r2SCAN on r2SCAN+rVV10 geometries gives a surface Ru atom (bonded to H and 9 Ru, and to S of the adsorbate; 0.1 Å above the adsorbate-free surface's top heavy atom) beside reacted BuSH (split into C4H9S (on Ru) and H (on Ru)) on clean (0001) surface of ruthenium (coverage 0.99 per nm²) (remark: other products may be lower) a Ru Bader charge (ground state) of 0.12 e and a final-state Bader charge of Ru, including the core-hole charge of -0.18 e. scalar-relativistic Hartree-Fock predicts that a free pair of neutral silicon and antimony atoms (lowest electronic state found, classical scattering by the repulsive part of the potential, by centre-of-mass energy) (remark: not checked against measurements; the basis may hold a barely bound electron too tightly) has a transport cross section at 3000 eV of 0.593 Å². scalar-relativistic CCSD(T) gives a free pair of neutral boron and strontium atoms (lowest electronic state found, relative to the separate atoms) (remark: not checked against measurements) an interatomic potential at 0.9 Å of 69.49 eV, an interatomic potential at 1 Å of 44.67 eV, an interatomic potential at 1.1 Å of 29.08 eV, an interatomic potential at 1.2 Å of 19.40 eV, an interatomic potential at 1.3 Å of 13.35 eV and an interatomic potential at 1.4 Å of 9.484 eV. r2SCAN gives S incorporated on the Ni sublattice (S_Ni) in NiAl (nickel monoaluminide) (Pm3̄m) (remark: not checked against measurements) a ΔEf relative to the most stable S site (Ni-rich limit set by E_f = 0 for a native defect) of 1.17 eV, a ΔEf relative to the most stable S site (Al-rich limit set by E_f = 0 for a native defect) of 0.00 eV and a formation energy relative to the most stable S site, at the midpoint of the chemical potential range of 0.14 eV. ωB97M-V//ωB97X-D3(BJ) predicts that gaseous AlCl2(NH3) (name: amminedichloroaluminium) has an aluminum 3s content of the orbital vacated by vertical electron removal of 40 %, an aluminum 3p content of the orbital vacated by vertical electron removal of 27 %, a chlorine 3p content of the orbital vacated by vertical electron removal of 19 %, a fraction of the vertically ionized orbital outside the occupied free-atom shells of 8 % and an rms radius of the hole orbital for vertical ionization of 1.9 angstrom. LDA on r2SCAN+rVV10 geometries gives a freestanding (100)-oriented film of rocksalt MgO (Fm-3m, 8 cation layers thick) (2×2 cell, with 2 HF taken up on each face per 35 Å² cell) (remark: not checked against measurements; sensitive to the arrangement of H) a size of the vacuum-level shift from one face to the other of 0.00 eV. scalar-relativistic r2SCAN gives a free pair of neutral fluorine and selenium atoms (lowest electronic state found, head-on collision, by centre-of-mass energy) (remark: not checked against measurements) a distance of closest approach at 1 eV of 1.354 angstrom, a distance of closest approach at 3 eV of 1.303 angstrom, a distance of closest approach at 10 eV of 1.192 angstrom, a distance of closest approach at 30 eV of 1.040 angstrom, a distance of closest approach at 100 eV of 0.841 angstrom and a distance of closest approach at 300 eV of 0.636 angstrom. HSE06 + one-dimensional multiphonon theory predicts that Cr incorporated on the Hf sublattice (Cr_Hf) in baddeleyite-type hafnium oxide (net spin 3 μB at charge -1 and 4 μB at charge -2) (remark: one vibration describes it poorly; other routes probably dominate; such values missed their lab check badly, and real capture can be far faster) has a σn (direct multiphonon, 300 K, q = -1) of 9.4e-18 cm², a σn (direct multiphonon, 150 K, q = -1) of 2.5e-18 cm², a σn (direct multiphonon, 450 K, q = -1) of 1.6e-17 cm², an electron capture coefficient Cn at 300 K by direct multiphonon capture, initial charge state -1 of 8.8e-11 cm³/s and a local Arrhenius activation energy of the electron-capture cross-section σn at about 300 K, trap charge -1 before capture of 0.04 eV. r2SCAN+rVV10//rev-vdW-DF2 predicts that the reaction CH2NH2* → CHNH2* + H* on Si-terminated tetragonal MoSi2(112) (remark: not checked against measurements; the surface itself rearranges) has an energy of reaction with all species adsorbed separately of 0.30 eV. LAK on r2SCAN geometries gives an O atom (bonded to 3 In and 1 Zn; 3.82 Å from the defect) at interstitial H (charge +1; as a hydroxyl; nearest metals Ga at 2.4 Å, Zn at 2.5 Å, Zn at 2.6 Å, In at 2.9 Å and Zn at 2.9 Å) in melt-quenched amorphous InGaZnO₄ (quench rate 270 K/ps) (remark: such values missed their lab check; a learned potential made the glass; includes a lasting rearrangement of the glass) a ¹⁷O quadrupole coupling constant (C_Q) of 1.66 MHz. rev-vdW-DF2 gives N2 adsorbed on Ni/Si-terminated NiSi(111) a change in zero-point vibrational energy (ZPVE) upon adsorption of 0.06 eV, a q_Bader(ads) of -2.27 e, a change in work function due to adsorption of one adsorbate per 1.16 nm² of 0.10 eV and a highest adsorbate normal-mode frequency (harmonic approximation) of 942 cm-1. RPBE on rescaled rev-vdW-DF2 geometries gives Si in place of one Mo atom 4.4 Å below the Mo(110) surface (remark: the same calculation in rev-vdW-DF2 missed its lab check on pure metals) a ΔE_sub (Si from Si(s), Mo to Mo(s)) of -0.43 eV. scalar-relativistic Hartree-Fock gives a free pair of neutral helium and manganese atoms (lowest electronic state found, relative to the separate atoms) (remark: not checked against measurements) an interatomic potential at 0.6 Å of 77.27 eV, an interatomic potential at 0.7 Å of 49.64 eV, an interatomic potential at 0.8 Å of 32.98 eV, an interatomic potential at 0.9 Å of 22.35 eV, an interatomic potential at 1 Å of 15.20 eV and an interatomic potential at 1.1 Å of 10.27 eV. ωB97M-V/SMD//B3LYP-D4 with no outer waters gives [SiO₂F(OH)]²⁻(aq) (tetrahedral, singlet) a partial charge on Si from IAO population analysis of 1.81 e, a partial charge of the coordinated fluorine atom in the intrinsic atomic orbital basis of -0.65 e, an average oxo ligand charge (IAO) of -1.29 e, an IAO partial charge of the OH ligand of -0.57 e and a charge of the most positive hydrogen atom in the intrinsic atomic orbital basis of 0.396 e. ωB97X-D3(BJ) predicts that the pre-reaction complex of the gas-phase protolysis InF₃ + HCl → InClF₂ + HF (singlet) has a H–F distance (bond formed in the reaction) of 2.10 angstrom and a MBO(H–F) for the bond formed during the reaction of 0.03. PBE0-D3(BJ)//ωB97X-D3(BJ) gives the gas-phase electron-impact dissociative ionization Ga(OAc) + e⁻ → OAc⁺ (rearranged) + Ga + 2e⁻ (remark: not checked against measurements) a thermochemical threshold at 0 K of 12.39 eV. a collision-limit estimate on r2SCAN-D4//PBE0-D3(BJ) gives the gas-phase reaction HfCl4(NMe3) → HfCl4 + NMe3 (remark: not checked against measurements) a maximum possible log10 k∞ at 200 °C, k∞ in s⁻¹ of 8.6, a maximum possible log10 k∞ at 300 °C, k∞ in s⁻¹ of 10.4 and a maximum possible log10 k∞ at 400 °C, k∞ in s⁻¹ of 11.5. transition-state theory on rev-vdW-DF2//r2SCAN+rVV10 gives tetrakis(dimethylamido)hafnium adsorbed on a full inhibitor layer of butanethiol (bound by BuSH → C4H9* + S* + ½ H2; 2.7 per nm²), less one molecule per cell, on bare tungsten(110) (1.48 nm² cell, gas at 10 Pa) (remark: not checked against measurements; the inhibitors move aside, over an unknown barrier; with estimated vibrations) a log10 θeq of the intact molecule at 250 °C, neglecting reactions of -9.6. HSE06 on r2SCAN geometries predicts that β-Ga2O3 (C2/m) with Cl on 5.56% of the O sites (3.2×10²¹ cm⁻³) (periodic array of neutral dopants, site beside 3 Ga (1 of them tetrahedral), at the undoped r2SCAN lattice, no spin-orbit coupling) (remark: not checked against measurements) has an EF − EC of 1.931 eV. r2SCAN+rVV10 gives Si- and Ce-codoped o-ZrO₂ (Pca2₁), Si at 6.25% and Ce at 6.25% of the cation sublattice (stress-free, one quasi-random Zr28Si2Ce2O64 cell) (remark: not checked against measurements) a BH of 179 GPa and a shear modulus G (VRH) of 86 GPa. r2SCAN gives InAs (F-43m) at 6.25% Si occupancy of the As site (1.1×10²¹ Si atoms per cm³) (periodic array of neutral dopants, at the undoped r2SCAN+rVV10 lattice, no spin-orbit coupling) (remark: not checked against measurements) a Fermi level position below the VBM in a rigid-band model of the undoped host with the same number of holes of 0.282 eV and a rigid-band density of states at the Fermi level of the undoped host at the same hole concentration of 6.3e+21 per eV per cm³. rev-vdW-DF2//r2SCAN+rVV10 gives the reaction [C3H7O]* + Ru(EtCp)2 → EtCp* + [C3H7O]Ru(EtCp) (Ru(EtCp)2 = bis(ethylcyclopentadienyl)ruthenium) at a full inhibitor layer of isopropanol (bound by iPrOH → C3H7O* + ½ H2; 5.0 per nm²) on clean TiN(100) (1.78 nm² cell) (remark: not checked against measurements; from a constrained structure, not a true saddle; its electronic state is in doubt) an Ea from the adsorbed state of 9.06 eV. r2SCAN+rVV10 gives (1,3-cyclohexadiene)(p-cymene)ruthenium adsorbed on amorphous TiO₂ with 4.1 OH/nm² (1.46 nm² cell) (remark: not checked against measurements; one patch of a glass that a learned potential made) a molecular adsorption energy (negative if bound) of -1.29 eV. PBE0-D3(BJ)//ωB97X-D3(BJ) predicts that the dissociative attachment process e + CHF₂Br → Br + CHF₂⁻ in the gas phase (remark: not checked against measurements) has a thermochemical threshold at 0 K of 2.43 eV. r2SCAN ΔSCF on r2SCAN+rVV10 geometries gives a surface Zn atom (bonded to 3 O, and to O of the adsorbate; 1.4 Å below the adsorbate-free surface's top heavy atom; one of 3 alike) beside the adsorbed product of the step OH* + MeSO3H → O3SMe* + H2O on (0001)-oriented wurtzite-phase ZnO, surface-hydroxylated to 5.6 bridging OH groups/nm² (coverage 0.92 per nm²) (remark: its lab check passed, but had no case like this; the slab has an unscreened polarization field; the product may have lower forms) a Zn 2p3/2 XPS shift due to final-state effects, measured from the substrate's own peak of 0.19 eV. ωB97M-V//ωB97X-D3(BJ) gives the gas-phase dissociative electron attachment e⁻ + MoCp2F → MoCp2⁻ + F (remark: not checked against measurements) a thermochemical threshold at 0 K of 4.03 eV. r2SCAN-D4//ωB97X-D3(BJ) (ωB97X-V for some structures) gives an intermediate in the gas-phase ligand-exchange reaction NiCl₂ + Al(CH₃)₃ → Ni(CH₃)Cl + Al(CH₃)₂Cl (triplet, with both the old and the new bonds) (remark: not checked against measurements) a H_rel (298 K, separated reactants as zero) of -154.2 kJ/mol. r2SCAN+rVV10 predicts that the reaction Ir* + 2 HCl(g) + 2 CO(g) → IrCl2(CO)2(g) + H2(g) at the added Ir atom (originally bonded to 3 Ir) on (111) surface of iridium with one adatom (1.59 nm² cell) (remark: not checked against measurements; a structure isn't fully relaxed) has a ΔE_overall per atom removed of -2.58 eV. r2SCAN ΔSCF predicts that an In atom (with a share of the trapped electrons; neighbours O at 2.10, 2.17, 2.18, 2.23 and 2.38 Å; nearest metal Ga at 3.06 Å; 2.55 Å from the defect) at interstitial H (charge -1; as a hydroxyl; nearest metals Ga at 2.5 Å, In at 2.6 Å, Ga at 2.7 Å, In at 2.7 Å and In at 3.5 Å) in a-InGaO (In:Ga = 1:2) (remark: not checked against measurements; a learned potential made the glass; metals trap two of the electrons, and in HSE06 such forms are almost never as stable as charge +1; includes a lasting rearrangement of the glass; without the cell's charged background, about 0.2 eV higher per unit of positive charge) has a ΔBE(In 3d) relative to the In mean in the defect-free film of -0.36 eV. rev-vdW-DF2 gives an ordered monolayer of the phosphonic acid C10H6F17O3P (R-PO(OH)2 → RPO3H* + H*, R = 1H,1H,2H,2H-perfluorodecyl, H* on a surface anion) on pristine m-ZrO₂(1̄11) (2.25 molecules per nm², 1 per cell) (remark: this kind of calculation missed its lab check; such changes were mostly too negative; protons moved, so the layer isn't quite the equation's product) a Φ_coated − Φ_uncoated (step in E_vac at zero band bending) of 0.17 eV. r2SCAN+rVV10 gives the reaction NH2* + Si(OH)(OtBu)3 → C12H27O4Si* + NH3 (Si(OH)(OtBu)3 = tris(tert-butoxy)(hydroxy)silane) on a-Si₃N₄ with an areal density of 4.3 per nm² for NH₂ and 4.3 per nm² for NH (1.16 nm² cell) (remark: crowded by its periodic images; one patch of a glass that a learned potential made; the slab has a lower form) a dTS(H–N) of the bond formed in the reaction of 1.02 angstrom, a dTS(Si–O) of the bond formed in the reaction of 2.24 angstrom, a dTS(O–H) of the bond cleaved in the reaction of 1.91 angstrom and a TS imaginary frequency (lower bound) of 107 cm-1. r2SCAN gives a Ga atom (bonded to 5 O; 2.38 Å from the defect) at an O vacancy (charge +2; the missing O was bonded to 4 In; nearest metals In at 2.4 Å, Ga at 2.4 Å, In at 2.6 Å, In at 2.7 Å and In at 2.7 Å) in amorphous In-Ga-Zn oxide (In:Ga:Zn = 3:1:1) (remark: such values missed their lab check; a learned potential made the glass; the structure isn't a minimum in HSE06) a quadrupole interaction constant C_Q of the ⁷¹Ga nucleus of 10.4 MHz and a ηQ of 0.70.